Calculated properties

[r2SCAN+rVV10] TlBaPb2Cl8 (space group Pmmm): energy separation to the next valence band of the same spin = 0.51 eV
[r2SCAN+rVV10] BaZrS3 (space group Cc): enthalpy of formation = -2.10 eV/atom
[r2SCAN+U] Ba2CoNpO6 (space group Fm-3m): occupation n_5p per Ba atom = 5.9, VBM-referenced center of mass of the occupied Ba 5p partial DOS = -11.24 eV, occupation n_3d per Co atom = 7.1, VBM-referenced center of mass of the occupied Co 3d partial DOS = -2.55 eV, occupation n_6d per Np atom = 1.8, VBM-referenced center of mass of the occupied Np 6d partial DOS = -3.58 eV
[r2SCAN+rVV10] BaTaSe₃ (space group P6₃/mmc): ε_1 at 633 nm = 8.7, imaginary dielectric function ε_2(633 nm) = 8.0
[r2SCAN+U] Y2CuFeO6 (space group P21/c): elastic tensor component C11 = 291 GPa, elastic tensor component C12 = 148 GPa, elastic tensor component C13 = 125 GPa, elastic tensor component C22 = 294 GPa, elastic tensor component C23 = 141 GPa, elastic tensor component C33 = 296 GPa
[r2SCAN+rVV10] Ca₁₂As₆N (space group R3̄): nearest-neighbour bond length d(Ca–N) = 2.51 angstrom, nearest-neighbour bond length d(Ca–As) = 2.84 angstrom
[DFT (r2SCAN)] Y₂Pd₃PtAl₄ (space group P4̄m2): volume = 18.4 Å³ per atom
[hybrid DFT (HSE06)] RbLiTlCl₃ (space group P2₁/m): calculated E_g = 4.74 eV
[r2SCAN+rVV10] NaAg₂PuCl₆ (space group R3̄): absolute local spin moment on Pu including SOC = 4.54 μB, total spin magnetic moment with spin-orbit coupling = 4.85 μB per formula unit
[DFT (r2SCAN)] Na₇Ga₂P₅ (space group P2₁/m): energy separation between the two highest valence bands = 0.21 eV
[r2SCAN+rVV10] C₆H₁₆N₆O₁₀Zn (space group C2/c): Zn-site V_zz = 3.32 ×10²¹ V/m², electric field gradient asymmetry η at the zinc nucleus = 0.89, absolute value of eQV_zz/h at the zinc nucleus = 9.79 MHz, position of the highest-frequency peak in the zinc NQR spectrum = 2.63 MHz
[DFT (r2SCAN)] SrBiPaO₂ (space group I4mm): DOS effective mass m_d* of the conduction band = 5.5 m_0, 300 K effective density of conduction-band states N_C = 3.2e+20 per cm³, ΔE to next CB = 0.10 eV, effective mass of a hole (m*_h) = 0.43 m_0, hole density-of-states effective mass = 2.6 m_0, 300 K effective density of valence-band states N_V = 1e+20 per cm³
[r2SCAN+rVV10] Sr₂InN (space group P2₁/m): Sr 4d PDOS at E_F (states/eV/Sr atom) = 0.096, In 5s PDOS at E_F (states/eV/In atom) = 0.085, In 5p PDOS at E_F (states/eV/In atom) = 0.64, N 2p PDOS at E_F (states/eV/N atom) = 0.070
[r2SCAN+rVV10] Ba₂Ag₂Se₃ (space group C2/m): bulk modulus B = 47 GPa
[DFT (r2SCAN)] Pd₈Pt₂Te (space group C2/m): average Bader volume of Pd = 14.9 Å^3, average Bader volume of Pt = 16.9 Å^3, average Bader volume of Te = 17.8 Å^3
[DFT (r2SCAN)] BaCu₂Si (space group R3m): d_NN(Cu–Cu) = 2.42 angstrom, nearest-neighbour bond length d(Cu–Si) = 2.42 angstrom, nearest-neighbour bond length d(Ba–Cu) = 3.17 angstrom